A Si atom (in Cl4HOSi2; bonded to 3 Cl and Si) of the adsorbed product of the step O-Si(SiCl3)Cl2* + H2O → O-Si(SiCl3)Cl(OH)* + HCl (earlier: Si2Cl6 binds at O-H and loses Cl as HCl; SiCl3 = trichlorosilyl) on amorphous InGaZnO₄ with a surface OH density of 6.9 nm⁻² (θ = 0.86 nm⁻²) was studied in r2SCAN+rVV10 (remark: one small patch, and a learned potential made the glass; the surface is metastable, as it has a lower form; the product may have lower forms), where its shortest bond length Si-Cl equals 2.04 Å, its longest bond length Si-Cl equals 2.06 Å, its bond length Si-Si equals 2.33 Å and its height above the adsorbate-free surface's top heavy atom equals 2.1 Å.
Within r2SCAN+rVV10, a Si atom (in Cl2Si; bonded to 2 Cl, and to 3 Ir of the surface) of reacted Si2Cl6 (split into Cl2Si (on Ir), Cl3Si (on Ir) and Cl (on Ir)) on clean Ir(111) surface (θ = 0.98 nm⁻²) (remark: other products may be lower) is found to have a shortest bond length Si-Cl of 2.04 Å, a longest bond length Si-Cl of 2.16 Å, a shortest bond length Si-Ir (to the surface) of 2.30 Å, a longest bond length Si-Ir (to the surface) of 2.87 Å and a height above the adsorbate-free surface's top heavy atom of 1.9 Å.
Within r2SCAN+rVV10, a Si atom (in Cl5Si2; bonded to 3 Cl and Si) of reacted Si2Cl6 (split into Cl5Si2 (on Ni) and Cl (on Al and Ni)) on bare NiAl(110) (coverage 1.08 per nm²) (remark: other products may be lower) is found to have a shortest bond length Si-Cl of 2.04 Å, a longest bond length Si-Cl of 2.06 Å, a bond length Si-Si of 2.36 Å and a height above the adsorbate-free surface's top heavy atom of 3.7 Å.
Within r2SCAN+rVV10, a Si atom (in Cl5Si2; bonded to 2 Cl and Si, and to O of the surface) of the adsorbed product of the step O-H* + Si2Cl6 → O-Si(SiCl3)Cl2* + HCl (SiCl3 = trichlorosilyl) on α-cristobalite SiO2(101) with 4.9 single silanols per nm² (coverage 0.61 per nm²) (remark: the product may have lower forms) is found to have a shortest bond length Si-Cl of 2.02 Å, a longest bond length Si-Cl of 2.05 Å, a bond length Si-Si of 2.34 Å, a bond length Si-O (to the surface) of 1.60 Å and a height above the adsorbate-free surface's top heavy atom of 1.6 Å.